{"compound": "MnNbAs2", "space_group": "P-3m1, #164", "system": "(10-10) facet, 12.4 Å thick layer", "method": "PBEsol", "remark": "doubtful: it includes the strain energy of another functional's geometry", "surface energy γ [J/m2]": 1.31}
{"compound": "W2Mo", "space_group": "Fmmm, #69", "system": "(001) facet, 6.7 Å thick layer", "method": "MACE-MPA-0 (machine-learned potential)", "surface energy γ [J/m2]": 3.18}